Computed values

1. Mg2SiO4 (space group Fd-3m), +3% uniaxial strain along [111], other dimensions held: HSE06 hybrid DFT calculated electronic band gap 6.58 eV [experiment: unstrained Mg2SiO4 (forsterite, olivine, Pnma): band gap 8.8 eV (approximate)]
2. monoclinic NaInZrSe₃ (space group P2₁/m, No. 11): DFT (PBEsol) (remark: without LO-TO splitting) ω_max(Γ) 232 cm-1
3. tetragonal BaPbMo₂O₈ (space group I4̄, No. 82): DFT (PBEsol) longitudinal wave speed cL in a polycrystal 4.059 km/s, polycrystalline shear wave velocity 1.920 km/s, Debye temperature ΘD from the average sound velocity 257.9 K
4. monoclinic MgWO₄, -0.8% biaxial strain parallel to (001): DFT (PBEsol) static k value 13.8 [experiment: unstrained MgWO4 (P2/c): static permittivity 18 (298 K, eps22 component, 5-500 kHz)]
5. InGa3NSb3 (space group Cm): r2SCAN meta-GGA calculated electronic band gap 0.00 eV
6. Ta2PtPd (space group Amm2): HISS DOS within ~0.2 eV of EF 0.521 states/eV per atom, mean magnitude of the group velocity on the Fermi surface 3.979 10⁵ m/s
7. Sr2CaPt3Si6 (space group C2/m): r2SCAN meta-GGA lowest q = 0 optical phonon frequency ν_opt (minus sign if imaginary) 53.68 cm-1
8. rhombohedral Ta₂VMo₂ (space group R3̄m, No. 166): HSE06 hybrid DFT elastic tensor component C33 286.9 GPa, elastic tensor component C44 102.3 GPa, νH 0.356, longitudinal wave speed cL in a polycrystal 5.118 km/s, polycrystalline shear wave velocity 2.423 km/s, Debye temperature ΘD from the average sound velocity 322.8 K